Calculated properties

1. aqueous-phase Si-C bond scission by acidic hydrolysis (H₃O⁺) in the Si(OH)₃-CH(SiH₃)₂ cluster model of SiC or SiCO, 3 further explicit waters, etchant at 1 mol/L, dissociative path: ωB97M-V/SMD//B3LYP-D4 (remark: this method missed its lab check; no saddle was found, so a constrained structure stands in for it; probably too high, as the hydronium must stay beside the bond) electronic energy change from the separated reactants to the third transition state, in which a new Si–O bond is formed 80.8 kJ/mol